{"formula": "amorphous InGaZnO4", "case": "Zn atom (bonded to 4 O; 3.62 Å from the defect) at an O vacancy (charge 0; the missing O was bonded to 2 Ga and 2 Zn; nearest metals Ga at 1.4 Å, Zn at 1.6 Å, Zn at 2.3 Å, Ga at 2.4 Å and Zn at 3.5 Å)", "xc": "HSE06 on r2SCAN geometries", "remark": "such values missed their lab check; a learned potential made the glass", "C_Q(⁶⁷Zn) [MHz]": 17.1}
{"formula": "In-Zn-O in the amorphous phase (In:Zn at. ratio 1:3)", "case": "Zn atom (bonded to 4 O at 1.95 to 2.08 Å), pristine, quenched model 2", "xc": "HSE06 on r2SCAN geometries", "remark": "such values missed their lab check; a learned potential made the glass", "C_Q(⁶⁷Zn) [MHz]": 16.0}